formula & symmetry & system & functional & remark & formation energy from the elements [eV per atom] \\
\hline
Zn2LuSbO6 & C2/m & - & DFT-r2SCAN & - & -2.15 \\
monoclinic Sr$_2$GeS$_3$ & #15 & - & optB88-vdW & doubtful: it includes the strain energy of another functional's geometry & -1.72 \\
monoclinic C$_{18}$H$_{10}$Cl$_2$As$_2$ & #14 & - & vdW-DF3-opt2 & doubtful: it includes the strain energy of another functional's geometry & 0.08 \\
monoclinic HgPbZn$_8$Se$_6$Te$_4$ & #5 & - & PET-OMat-S (machine-learned potential) & - & -0.50 \\
orthorhombic BaCu$_2$O$_3$ & #65 & - & DFT-PBEsol & - & -1.29 \\
Ca5Au4Tl & P4/mmm & - & WC & doubtful: it includes the strain energy of another functional's geometry & -0.67 \\
Ca2PdPt5Al4 & Cmmm & - & DFT-PBEsol & - & -1.00 \\
rhombohedral Al$_6$MoO$_{12}$ & #148 & - & DFT-HSE06 & - & -2.73 \\
monoclinic GaAlO$_3$ & #10 & - & DFT-HSE06 & doubtful: it includes the strain energy of another functional's geometry & -2.49 \\
trigonal Sr$_2$TeCl$_2$ & #164 & - & RPA@r²SCAN & - & -2.51 \\
triclinic YTiAu$_6$ & #1 & P1 order with 50% unlike pairs & PET-OMat-S (machine-learned potential) & - & -0.54 \\
tetragonal Pb$_3$HgS$_4$ & #123 & - & BLYP & - & -0.49 \\
orthorhombic CdHg$_2$SSe$_2$ & #44 & - & MACE-MPA-0 (machine-learned potential) & - & -0.34 \\
Ti3Ta2AlC2 & P3m1 & - & DFT-PBEsol & - & -0.55 \\
hexagonal BaRh$_3$Sn$_2$ & #191 & - & r²SCAN-L & doubtful: it includes the strain energy of another functional's geometry & -0.55 \\
triclinic ordered HgSn$_{0.5}$Ge$_{0.5}$Sb$_{1.5}$P$_{0.5}$ & #1 & - & DFT-PBEsol & - & 0.07 \\
Fe5PtPdNi & Amm2 & - & DFT-PBEsol & - & -0.02 \\
tetragonal Pt$_5$AgSi & #123 & - & PET-OMat-S (machine-learned potential) & - & -0.29 \\
tetragonal Ti$_8$Ru$_3$Ag & #123 & - & optB88-vdW & doubtful: it includes the strain energy of another functional's geometry & -0.41 \\
tetragonal YInCu$_2$O$_2$Se$_2$ & #99 & - & DFT-r2SCAN & - & -1.48 \\
MnFe4Pt3 & Pm & - & DFT-PBEsol & - & -0.11 \\
orthorhombic Ni$_3$GeS$_4$ & #25 & - & DFT-PBEsol & - & -0.38 \\
monoclinic CaNb$_2$S$_6$ & #12 & - & SCAN & doubtful: it includes the strain energy of another functional's geometry & -1.24 \\
rhombohedral Al$_3$Se$_2$ & #166 & - & MS1 & - & -0.26 \\